Formula; Symmetry; System; Theory; Computed electronic band gap [eV]
TaW3Cu2; Cmmm; -1.5% uniaxial strain along [010]; r2SCAN; 0.0
tetragonal CHN; I4mm; at 1 GPa; r2SCAN+D3(BJ); 6.9